{"formula": "triclinic CuAgGeS3", "sg": "P1, No. 1", "xc": "HSE06", "calculated band gap E_g [eV]": 0.7}
{"formula": "tetragonal HgGa2Po4", "sg": "I-42m, No. 121", "case": "(101) face, 5.5-Å-thick slab", "xc": "HISS+SOC", "calculated band gap E_g [eV]": 1.4}